Simulation summary

* CsVI$_{3}$ in P6$_{3}$/mmc: MACE-MPA-0 (machine-learned potential) (remark: not the ground state) enthalpy of formation -1.07 eV per atom
* Sc$_{4}$AsSbBi$_{2}$ in P2/m: LDA enthalpy of formation -1.03 eV per atom
* Na2AcLuSe4 in P2/m: PBEsol enthalpy of formation -1.64 eV per atom
* L12 Pt$_{3}$Ag: r²SCAN+SOC enthalpy of formation 0.03 eV per atom
* Mg$_{3}$Zr$_{4}$Al in P4/mmm: rSCAN enthalpy of formation -0.04 eV per atom
* KAcSeTe in R3m: BEEF-vdW enthalpy of formation -1.69 eV per atom
* AuRh$_{3}$ in P-6m2: AM05 enthalpy of formation 0.15 eV per atom
* Na$_{2}$CdSiS$_{2}$Se$_{2}$ in Fmm2: HSE06 enthalpy of formation -0.92 eV per atom
* LaAuAlSi2 in I4mm, #107: PET-OMat-S (machine-learned potential) enthalpy of formation -0.54 eV per atom
* Mg$_{2}$Hg$_{4}$STe$_{5}$ in P3m1: PET-OMAD-S (machine-learned potential) enthalpy of formation -0.37 eV per atom
* AlB$_{3}$N$_{3}$P in R3m: LAK (remark: doubtful: it includes the strain energy of another functional's geometry) enthalpy of formation -0.67 eV per atom
* Ti$_{2}$MoS$_{5}$Se in P3m1: rVV10 enthalpy of formation -1.13 eV per atom